Calculated properties

Calculations on triclinic HfSnSi₂O₈ (space group P1, #1) with LDA (remark: doubtful: it includes the strain energy of another functional's geometry) yield a mixing enthalpy with respect to C2 SnSiO₄ and C2 HfSiO₄ of 9.285 meV atom⁻¹.